Simulation summary

Q: What does DFT (PBEsol) give for Ti10Mn8FeMo [I4/mmm]?
A: The lowest q = 0 optical phonon frequency ν_opt (minus sign if imaginary) is 55.97 cm⁻¹.

Task: estimate the mBEEF result for FePbTeO₆ [#162] (remark: doubtful: it includes the strain energy of another functional's geometry).
Answer: formation energy -1.23 eV per atom

Q: What does DFT-LDA give for KIrS₂ [#164]?
A: The theoretical band-gap energy is 1.18 eV.

Q: What does HSE06+D3(BJ) give for Sb₃Ga₃N₅As [#156] (at 2 GPa)?
A: The theoretical band-gap energy is 0.00 eV.

Task: estimate the r²SCAN+D3(BJ) result for Ga₃B₃N₄As₂ [#38].
Answer: b 3.070 Å, c-axis length 16.88 Å, D_calc 4.422 g cm⁻³ and mean NN distance 1.645 Å

Q: What does PBEsol+D3(BJ) give for C₄H₁₂CuN₂O₄ [#14]?
A: The highest spin magnetic moment among all atomic sites is 0.554 Bohr magnetons.

Q: What does DFT (PBEsol) give for GdNbO₄ [#15]?
A: The cell volume per atom is 12.4 Å³ per atom.

Task: estimate the DD-RSH-CAM result for C₆H₈N₃O₅Re [#2].
Answer: theoretical band-gap energy 6.06 eV

Task: estimate the HISS result for ScNi₄Zn [#216] (-0.75% biaxial strain parallel to (001)).
Answer: cell volume per atom 12.3 Å³ per atom

Q: What does r²SCAN+D3(BJ) give for Bi4Se3Te3 [R3m] (+2.4% uniaxial strain along [11-20], other dimensions held)?
A: The total energy per atom referenced to zero strain is 4.228 meV/atom and the stress along the uniaxial loading direction (positive for tension) is 1.767 GPa.

Task: estimate the DFT (PBEsol) result for Sn₃Ge₂Si₇ [#8] (uniaxial strain ∥ [001]: +1.2%).
Answer: DOS near EF (about ±0.4 eV) 0.140 states/eV per atom, total energy per atom referenced to zero strain 0.757 meV/atom and stress along the uniaxial loading direction (positive for tension) 0.795 GPa

Task: estimate the MACE-MPA-0 (machine-learned potential) result for PtPd₅As [#123].
Answer: G_VRH 53.37 GPa, Hill-averaged Young's modulus 144.1 GPa, C11 203.1 GPa, C12 129.9 GPa, C13 135.9 GPa and C33 233.6 GPa

Q: What does PBEsol+SOC give for Co₂B [#140]?
A: The magnetic moment per atom is 0.59 Bohr magnetons per atom.
Measurements on Co2B (I4/mcm) find a saturation moment per atom of 0.507 μB (Al2Cu type, bulk magnetic measurements).

Q: What does r2SCAN meta-GGA give for MnFe₃Pd₃Ni [#25] (+2.4% biaxial strain parallel to (001)) (remark: doubtful: the average over energy may be far from the value at the Fermi level itself, and can even change the other way)?
A: The DOS near EF (about ±0.2 eV) is 0.595 states/eV per atom.

Q: What does HSE06 hybrid DFT give for CaTlInPbI₆ [#146]?
A: The D_calc is 4.806 g cm⁻³, the mean NN distance is 3.233 Å, the a is 8.514 Å, the c-axis length is 21.92 Å and the ⟨dNN⟩ (I site, 4-fold coordination) is 3.370 Å.

Task: estimate the HSE06 hybrid DFT result for AlB2-type NbB2 [P6/mmm] (+3% shear strain between [11-20] and [0001]).
Answer: DOS near EF (about ±0.2 eV) 0.275 states/eV per atom and mean Fermi velocity ⟨vF⟩ 10.29 10⁵ m/s

Task: estimate the DFT (PBEsol) result for Fe₄Co₃ [#139] (at 12 GPa).
Answer: theoretical band-gap energy 0.00 eV

Q: What does DFT (PBEsol) give for Cd2Zn3Te5 [I-4m2]?
A: The hole conductivity effective mass (directional harmonic mean) is 0.165 m_e, the G_VRH is 19.05 GPa, the Hill-averaged Young's modulus is 50.29 GPa, the C11 is 76.15 GPa and the C12 is 24.15 GPa.

Q: What does DFT (PBEsol) give for SnSi₆C₃Ge₄ [#8]?
A: The a is 10.95 Å, the b is 3.163 Å, the c-axis length is 13.05 Å, the D_calc is 4.530 g cm⁻³, the mean NN distance is 2.137 Å and the angle between the a and c axes of the conventional cell is 95.41 degrees.

Q: What does r2SCAN meta-GGA give for Fe₅Al₄Ge [#123]?
A: The magnetic moment per atom is 0.37 Bohr magnetons per atom.

Task: estimate the r2SCAN meta-GGA result for Mo₄Cu₃ [#69] (uniaxial strain ∥ [001]: +3.6%).
Answer: DOS near EF (about ±0.2 eV) 0.628 states/eV per atom, total energy per atom referenced to zero strain 7.769 meV/atom and stress along the uniaxial loading direction (positive for tension) 4.961 GPa

Task: estimate the rev-vdW-DF2 result for GeSb₆S₁₀ [#166] (at 1 GPa).
Answer: theoretical minimum vertical band gap 0.196 eV

Task: estimate the PET-OMat-S (machine-learned potential) result for FeMoSe₄ [#13].
Answer: lowest q = 0 optical phonon frequency ν_opt (minus sign if imaginary) 89.72 cm⁻¹

Q: What does vdW-DF2 give for C5H10N2O5 [C2/c]?
A: The theoretical band-gap energy is 4.70 eV.

Q: What does HSE06 hybrid DFT give for Cd7BeS6Se2 [P3m1] (+2% biaxial strain in the (11-20) plane, other dimensions held) (remark: doubtful: two programs disagree under PBEsol)?
A: The total energy per atom referenced to zero strain is 7.247 meV/atom.

Q: What does PBEsol+DMFT give for CuNiO₂ [#98]?
A: The theoretical band-gap energy is 2.01 eV.
In experiments on CuNiO2 (phase not stated), the band gap is 2.4 eV (sol-gel film on p-Si).

Q: What does rVV10 give for C2H8N4O3 [P21/c] (at 1.5 GPa)?
A: The lowest q = 0 optical phonon frequency ν_opt (minus sign if imaginary) is 60.95 cm⁻¹.

Task: estimate the r2SCAN meta-GGA result for Ti₂RuCoSb₂ [#160].
Answer: cell volume per atom 18.0 Å³ per atom

Q: What does r2SCAN meta-GGA give for AuCu₂Al₃ [#123]?
A: The DOS near EF (about ±0.2 eV) is 0.232 states/eV per atom.

Q: What does TM give for Ga₂Al₂PSb₃ [#5]?
A: The formation energy is -0.13 eV per atom.

Task: estimate the GAM result for RbTlSc2Se4 [P-6m2] (remark: without LO-TO splitting).
Answer: highest phonon wavenumber at q = 0 (without LO–TO splitting) 258 cm⁻¹

Q: What does r2SCAN meta-GGA give for Sc4ZrLi5 [P4/mmm]?
A: The DOS near EF (about ±0.2 eV) is 1.185 states/eV per atom, the G_VRH is 20.66 GPa, the Hill-averaged Young's modulus is 52.95 GPa, the C11 is 57.27 GPa, the C12 is 32.02 GPa and the C13 is 32.78 GPa.